First-principles data

1. Pt2SbTe [P-6m2, hexagonal]: r²SCAN+rVV10, from the optical spectrum Drude plasma energy ħω_p 6.20 eV
2. Rb4(TeO3)Te [P3m1, trigonal]: DFT-HSE06 theoretical E_gap 3.50 eV
3. LiIrPtAl [F-43m, cubic]: DFT-PBEsol phonon contribution to the resistivity at T = 300 K along the best-conducting axis 2.37 micro-ohm cm, ratio of the largest to the smallest principal resistivity 1.00, Ziman resistivity ρ_e-ph at T = 77 K 0.38 micro-ohm cm, relative temperature coefficient of the electron-phonon resistivity, d(ln ρ)/dT, at 300 K 0.38 % per K, electron momentum relaxation time at 300 K (Drude model) 38.8 fs, Drude plasma frequency ω_p from PBEsol 7.30 eV
4. Li2CdGe [F-43m]: DFT-r2SCAN theoretical direct band gap 0.05 eV
5. Ge2SbSeBr2 [P-3m1, trigonal]: derived from a calculation of effective masses (r²SCAN on HSE06+D3's structure, without spin-orbit coupling) r2SCAN hole effective mass averaged in the layer plane 0.25 mₑ
6. BiTaOF6 [P2_1, monoclinic]: DFT-r2SCAN E_form -3.03 eV per atom
7. Cs2Cu3Se3 [Cm]: DFT-PBEsol theoretical E_gap 0.00 eV
8. Ca2MgRh5Si2 [P4/mbm, tetragonal]: a learned potential, quasi-harmonic to first order, on a structure that the potential relaxed and DFT didn't linear thermal expansion coefficient α_c at 300 K calculated with a machine learning interatomic potential 13.2 ppm/°C
9. Ga2OF2 [C2/c, monoclinic]: DFT-HSE06 theoretical E_gap 5.32 eV
10. LaAgO2 [R-3m]: DFT-r2SCAN frequency of the highest optical mode at q = 0 neglecting LO–TO splitting 575 1/cm, Raman shift of the strongest line from 120 to 400 cm⁻¹ 302 1/cm, Raman scattering efficiency of the strongest peak in the 120–400 cm⁻¹ range 462.1 10⁻⁹ per cm and steradian, total Raman efficiency S_tot in the 120–400 cm⁻¹ window without LO lines 462.1 10⁻⁹ per cm and steradian, area of the dominant Raman band in the 120–400 cm⁻¹ window normalised to the whole-spectrum area 96 %
11. LaGeI [R-3m, rhombohedral]: rev-vdW-DF2 volume per atom 32.5 Å³ per atom
12. Hg2CdSe2I2 [P-4m2, tetragonal]: r²SCAN+rVV10 electron density-of-states effective mass 0.12 mₑ, m*_e along the lightest axis 0.12 mₑ, electron effective mass in the heaviest direction 0.15 mₑ, interband spacing to the next-higher band at the electron band edge 1.93 eV, hole DOS mass 1.62 mₑ, hole effective mass in the lightest direction 0.74 mₑ
13. Cu2SbS4 [P-3m1, trigonal]: DFT-r2SCAN magnetic moment per atom 0.00 Bohr magnetons per atom
14. Sr2CaUO6 [P21/c]: Boltzmann equation in r²SCAN off-diagonal share of the lattice thermal conductivity at 300 K from r2SCAN Boltzmann transport 12 %, lattice thermal conductivity (κ_xx + κ_yy + κ_zz)/3 at 300 K (r2SCAN, BTE) 2.98 W m-1 K-1
15. β-stannous fluoride [P2_12_12_1, orthorhombic]: the Bethe-Salpeter equation (on r²SCAN's bands) E_b^BSE (lowest singlet exciton) 0.828 eV, exciton singlet–triplet splitting 849.5 meV
16. Cd2SnSe4 [I-4, tetragonal]: r²SCAN+rVV10 magnetic moment per atom 0.00 Bohr magnetons per atom
17. RbBi2 [Fd-3m]: r²SCAN+rVV10 mass density 7.67 g cm⁻³, energy relative to the most stable decomposition products -54 meV atom⁻¹, cohesive energy per atom 2.35 eV per atom, electronic density of states at the Fermi level N(E_F) 0.40 per eV per atom
18. calcium antimonide [P-3m1, trigonal]: DFT-r2SCAN heavier-carrier mean m* 0.72 mₑ
19. Ba2AgPI2 [P6_3/mmc, hexagonal]: r²SCAN+rVV10 theoretical Kane energy at the minimum direct band gap 6.83 eV
20. hexagonal lithium strontium phosphate: r²SCAN+rVV10 volume per atom 12.8 Å³ per atom
21. RhPt2Bi3 [P3m1, trigonal]: r²SCAN+D4 E_form -0.04 eV per atom
22. Al15AsO24 [R3, rhombohedral]: DFT-r2SCAN optical permittivity ε_opt 3.34, lowest optical phonon frequency at Γ 145 1/cm, maximum zone-center phonon frequency with LO-TO splitting 882 1/cm, mean wavenumber of the polar vibrational modes 247 1/cm
23. HgWO4 [C2/c]: DFT-HSE06 magnetic moment per atom 0.00 Bohr magnetons per atom
24. sodium hydroxide [Cmc2_1, orthorhombic]: DFT-PBEsol E_form -1.34 eV per atom; vs experiment: NaOH (Cmcm): formation enthalpy = -425.61 kJ/mol (298.15 K)
25. tungsten oxytetrabromide [I4, tetragonal]: r²SCAN+D4 with independent particles and r²SCAN+D4's gap high-frequency dielectric constant ε_∞ in the independent-particle approximation 7.57, spread in the absorption edge across light polarizations 0.36 eV
26. Si3P2S7 [C2]: DFT-HSE06 theoretical E_gap 3.53 eV
27. Li3FeMoO5 [P-1, triclinic]: r²SCAN+U largest atom-resolved magnetic moment 3.94 μ_B, magnetisation μ_0M 0.00 T, energy advantage of parallel spin alignment over the best alternative arrangement -21 meV per magnetic atom
28. La2TlH2 [I4/mmm]: isotropic Eliashberg theory in r²SCAN superconducting T_c within the isotropic approximation to Eliashberg theory 0.4 K
29. SrCaCu4O4 [I-4m2]: DFT-r2SCAN m_h* along the heaviest direction 6.61 mₑ, energy separation to the next band at the valence band maximum 0.00 eV, minimum energy separation to the next conduction band for states near the CBM 0.26 eV, minimum splitting between the top two valence bands near the VBM 0.00 eV
30. BiZrSbS5 [Cm, monoclinic]: r²SCAN, of the electrons alone optical birefringence 1.091, refractive index 3.220
31. Te7O12F4 [C2, monoclinic]: r²SCAN+rVV10 magnetic moment per atom 0.00 Bohr magnetons per atom
32. Zr2H [Pn-3m, cubic]: DFT-PBEsol ω_ln 12.0 meV, λ_L (clean limit) 52 nm, clean-limit coherence length 90 nm, superconducting gap variation over the Fermi surface 34 %, electron–phonon coupling constant times mean square phonon energy 276 meV²